| crystal | case | method | remark | result |
|---|---|---|---|---|
| chlorine-terminated germanium (111) with one Ge-Cl bond per top-layer atom | etch step (*Ge)3GeCl + HF(g) → (*Ge)2GeClF + *GeH (HF breaking the Ge-Ge back bond), 1.25 nm² surface cell | transition-state theory on HSE06-D3(BJ)//r2SCAN+rVV10 | r2SCAN+rVV10 missed its lab check on barriers | log10 of the rate of passage through the TS in s⁻¹ per free site from the gas-phase reactant at 1 Torr and 25 °C -37.3; log10 of the rate of passage through the TS in s⁻¹ per free site from the gas-phase reactant at 1 Torr and 250 °C -20.2; log10 of the rate of passage through the TS in s⁻¹ per free site from the gas-phase reactant at 1 Torr and 600 °C -11.0; base-10 logarithm of the first-order rate constant in s⁻¹ for reaction of the adsorbed reactant at 25 °C -30.7 |
| α-quartz SiO2(10-10) with 7.6 vicinal silanols per nm² | etch step (*O)3Si(OH) + HCl(g) → (*O)3SiCl + H2O(g) (HCl replacing OH), 1.31 nm² surface cell | transition-state theory on HSE06-D3(BJ)//r2SCAN+rVV10 | r2SCAN+rVV10 missed its lab check on barriers | log10 of the rate of passage through the TS in s⁻¹ per free site from the gas-phase reactant at 1 Torr and 25 °C -17.0; log10 of the rate of passage through the TS in s⁻¹ per free site from the gas-phase reactant at 1 Torr and 250 °C -8.9; log10 of the rate of passage through the TS in s⁻¹ per free site from the gas-phase reactant at 1 Torr and 600 °C -4.5; base-10 logarithm of the first-order rate constant in s⁻¹ for reaction of the adsorbed reactant at 25 °C -13.4; base-10 logarithm of the first-order rate constant in s⁻¹ for reaction of the adsorbed reactant at 250 °C -2.5; base-10 logarithm of the first-order rate constant in s⁻¹ for reaction of the adsorbed reactant at 600 °C 3.2 |
| β-Si3N4(0001) terminated with 6.0 NH2 and 6.0 NH groups per nm² | reaction N-ZrCl3* + NH3 → N-ZrCl2(NH2)* + HCl (co-reactant's ligand exchange; following N-H* + ZrCl4 → N-ZrCl3* + HCl; the grafted Zr is bonded to one N and three NH2 of the surface), 1.50 nm² surface cell | transition-state theory on ωB97M-V//r2SCAN+rVV10 | r2SCAN+rVV10 missed its lab check on barriers; the products lie above the transition state; the saddle may be that of another motion | log rate (base 10, s⁻¹ per free site) with the gas at 1 Torr as the initial state, at 100 °C -7.8; log rate (base 10, s⁻¹ per free site) with the gas at 1 Torr as the initial state, at 200 °C -5.4; log rate (base 10, s⁻¹ per free site) with the gas at 1 Torr as the initial state, at 300 °C -3.8; log rate (base 10, s⁻¹ per free site) with the gas at 1 Torr as the initial state, at 400 °C -2.6; log₁₀ of the first-order rate constant for reaction from the adsorbed state, in s⁻¹, at 100 °C -4.3; log₁₀ of the first-order rate constant for reaction from the adsorbed state, in s⁻¹, at 200 °C -0.7 |
| Si(110)-H surface | reaction Si3H8(g) + H* → SiH3* + Si2H6(g) (exchange with a surface group; the molecule's Si atom gives one of its own H atoms to the leaving group, and takes the surface's) at a surface Si atom, 1.25 nm² surface cell | transition-state theory on ωB97M-V//r2SCAN+rVV10 with a CCSD(T) cluster correction | not checked against measurements | log rate (base 10, s⁻¹ per free site) with the gas at 1 Torr as the initial state, at 400 °C -10.2; log rate (base 10, s⁻¹ per free site) with the gas at 1 Torr as the initial state, at 600 °C -7.5; log rate (base 10, s⁻¹ per free site) with the gas at 1 Torr as the initial state, at 800 °C -5.8; log rate (base 10, s⁻¹ per free site) with the gas at 1 Torr as the initial state, at 1000 °C -4.6; log₁₀ of the first-order rate constant for reaction from the adsorbed state, in s⁻¹, at 400 °C -1.8; log₁₀ of the first-order rate constant for reaction from the adsorbed state, in s⁻¹, at 600 °C 1.4 |
| Si0.5Ge0.5 (100) (2x1, H termination, 1 H/dimer atom) | reaction Si-H* + HfCl4 → Si-HfCl3* + HCl (ligand exchange on a hydrogen-ended surface), 1.22 nm² surface cell | transition-state theory on r2SCAN+rVV10 | not checked against measurements; one random arrangement of the alloy; the products lie above the transition state | log rate (base 10, s⁻¹ per free site) with the gas at 1 Torr as the initial state, at 100 °C -14.7; log rate (base 10, s⁻¹ per free site) with the gas at 1 Torr as the initial state, at 200 °C -11.2; log rate (base 10, s⁻¹ per free site) with the gas at 1 Torr as the initial state, at 300 °C -8.9; log rate (base 10, s⁻¹ per free site) with the gas at 1 Torr as the initial state, at 400 °C -7.2; log₁₀ of the first-order rate constant for reaction from the adsorbed state, in s⁻¹, at 100 °C -8.7; log₁₀ of the first-order rate constant for reaction from the adsorbed state, in s⁻¹, at 200 °C -4.0 |
| otherwise H-terminated 4H-SiC(0001) with bilayer steps | reaction SiH4(g) → SiH3* + H* (dissociative adsorption) at two neighbouring atoms of a step's edge (bare C and bare C), 2.62 nm² surface cell | transition-state theory on RPBE//r2SCAN+rVV10 | r2SCAN+rVV10 missed its lab check on barriers; a spin crossing wasn't calculated; its electronic state is in doubt | log rate (base 10, s⁻¹ per free site) with the gas at 1 Torr as the initial state, at 1100 °C 2.6; log rate (base 10, s⁻¹ per free site) with the gas at 1 Torr as the initial state, at 1350 °C 3.0; log rate (base 10, s⁻¹ per free site) with the gas at 1 Torr as the initial state, at 1600 °C 3.3 |
| GaAs(110), with one OH on each top Ga and one H on each top As | etch step *AsH + HF(g) → F (on 1 Ga) + *AsH-H (HF splitting its H-F bond), 1.35 nm² surface cell | transition-state theory on RPBE//r2SCAN+rVV10 | not checked against measurements; a higher saddle may lie on the way; the surface is metastable, as it has a lower form | lg(r/s⁻¹) per free surface site at 250 °C, starting from the gas at a pressure of 1 Torr -11.2; lg(r/s⁻¹) per free surface site at 600 °C, starting from the gas at a pressure of 1 Torr -5.9; log10 of the first-order rate constant in s⁻¹ for reaction of the adsorbed reactant at 25 °C -18.9; log10 of the first-order rate constant in s⁻¹ for reaction of the adsorbed reactant at 250 °C -5.6; log10 of the first-order rate constant in s⁻¹ for reaction of the adsorbed reactant at 600 °C 1.5 |
| H-covered GaN(0001) with a 2×2 N-adatom reconstruction | reaction GeH4(g) + H* → GeH3* + H2(g) (exchange with a surface group; the molecule's H atom bonds to the surface group's H atom, and the rest of the molecule stays on the surface) at a surface N adatom, 1.05 nm² surface cell | transition-state theory on ωB97M-V//r2SCAN+rVV10 | not checked against measurements | log rate (base 10, s⁻¹ per free site) with the gas at 1 Torr as the initial state, at 700 °C -5.6; log rate (base 10, s⁻¹ per free site) with the gas at 1 Torr as the initial state, at 900 °C -4.1; log rate (base 10, s⁻¹ per free site) with the gas at 1 Torr as the initial state, at 1100 °C -3.0; log₁₀ of the first-order rate constant for reaction from the adsorbed state, in s⁻¹, at 700 °C 1.3; log₁₀ of the first-order rate constant for reaction from the adsorbed state, in s⁻¹, at 900 °C 3.0 |